Simulation summary

1. AlGa$_8$Ni$_6$ (R$\bar{3}$): DFT-PBEsol calculated energy band gap 0.00 eV
2. CoAl2Si2 (C2/m), (010) surface, 3.7 Å film: DFT-HSE06 E$_{vac}$ − E$_F$ 4.64 eV
3. (11$\bar{2}$0)-oriented Al$_5$PAsSb$_3$ surface (R3m), thickness t = 6.3 Å: DFT-r2SCAN conduction band minimum below the vacuum level 4.90 eV
4. (100)-oriented SnInCu$_2$ surface (Pmmn), thickness t = 8.2 Å: HISS+SOC (remark: doubtful) density of states within about 0.2 eV of the Fermi energy 0.349 states/eV per atom
5. Mo$_2$W$_3$Ta (P4/mmm): DFT-r2SCAN calculated energy band gap 0.00 eV
6. Pb$_7$S$_2$Se$_2$Te$_3$ (P$\bar{1}$): r2SCAN+rVV10 mean atomic volume 30.3 Å^3/atom
7. InIr$_2$Ti$_2$ (P4/mbm), neutral In-on-Ti antisite (InTi), calculated in a cell of 30 atoms: DFT-r2SCAN density of states within about 0.4 eV of the Fermi energy 0.572 states/eV per atom
8. In$_5$ScSb$_2$Te$_4$ (P1): SevenNet-l3i5 (machine-learned potential) aggregate shear-wave velocity V$_S$ 1.503 km s⁻¹, θ$_D$ from the mean sound velocity 161.4 K
9. Hf2Si (I4/mcm), Zr substituting for Hf, 1 in 16: DFT-PBEsol density of states within about 0.4 eV of the Fermi energy 0.475 states/eV per atom
10. Sn$_3$InSe$_4$ (P4/mmm): PET-OMat-S (machine-learned potential) mean atomic volume 27.4 Å^3/atom
11. CoFeTi$_2$Sb$_2$ (R3m), neutral vacant Sb site (VSb) (next to 1 Co and 3 Fe), 24-atom cell, chemical potentials of the pure elements: DFT-r2SCAN (remark: doubtful) formation enthalpy 4.87 eV
12. CdMgCs$_2$As$_2$ (P$\bar{4}$m2): PET-OMat-S (machine-learned potential) compression modulus 18 GPa
13. HfTaC2 (P4/nmm): DFT-PBEsol lattice parameter along the a axis 3.196 Å, c-axis length 9.027 Å, density ρ 13.81 g/cc, mean nearest-neighbour (NN) spacing 2.218 Å, minimum atomic pair distance r$_{min}$ 2.194 Å; vs experiment: Ta0.5Hf0.5C (alloy, rock salt, Fm-3m): density 13.6 g/cm³ (X-ray diffraction)
14. Sn$_2$PbRb$_2$Se$_4$ (C2/m): DFT-HSE06 lattice parameter along the a axis 18.05 Å, cell parameter along the b axis 4.233 Å, c-axis length 8.893 Å, density ρ 5.160 g/cc, mean nearest-neighbour (NN) spacing 2.885 Å, ∠(a, c) of the conventional cell 118.1 deg
15. GaHg$_2$CuTe$_4$ (I$\bar{4}$2m), Pb substituting for Cu (PbCu), on 1 of 4 sublattice sites: r2SCAN+rVV10 calculated E$_{LUMO}$ − E$_{HOMO}$ 0.000 eV
16. nickel tungsten oxide (NiWO$_4$) (P2$_1$/c), (010) facet, thickness t = 4.7 Å: PBEsol+DMFT max. long-lived d moment (PM state) 1.880 Bohr magnetons, largest instantaneous d-shell moment m$_{inst}$ 1.918 Bohr magnetons
17. (010)-oriented TiWHf$_2$O$_8$ surface (Immm), thickness t = 10.0 Å: DFT-r2SCAN mean nearest-neighbour (NN) spacing 1.946 Å, slab thickness between the outermost nuclei 9.316 Å, minimum atomic pair distance r$_{min}$ 1.864 Å
18. (110)-oriented HfY$_4$N$_5$ surface (I4/m), thickness t = 5.3 Å: HSE12s calculated energy band gap 0.00 eV
19. Ti$_4$N$_3$ (Cmmm), Mo substituting for Ti (MoTi) (5-fold site), on 1 of 16 sublattice sites: DFT-r2SCAN density of states within about 0.4 eV of the Fermi energy 0.482 states/eV per atom
20. NbMo3N4 (P3m1), W substituting for Nb (site 1 of 2), 16.7% W: DFT-HSE06 (remark: doubtful: the cell isn't fully relaxed) density of states within about 0.4 eV of the Fermi energy 0.280 states/eV per atom
21. Zn$_2$Cd$_2$MgO$_5$ (I$\bar{4}$m2), Cu substituting for Zn (CuZn), on 1 of 10 sublattice sites: DFT-PBEsol total magnetic moment per cell 1.074 Bohr magnetons, largest single-site spin moment (m$_{max}$) 0.587 Bohr magnetons
22. IrZr$_3$Hf$_3$Sb$_2$ (P31m): DFT (LDA) density of states within about 0.4 eV of the Fermi energy 0.779 states/eV per atom
23. (001)-oriented Cr$_3$C surface (Pnma), thickness t = 11.2 Å: MGGAC density of states within about 0.2 eV of the Fermi energy 0.712 states/eV per atom
24. (001)-oriented InCuAu surface (I4/mmm), thickness t = 13.6 Å: DFT-HSE06 E$_{vac}$ − E$_F$ 4.26 eV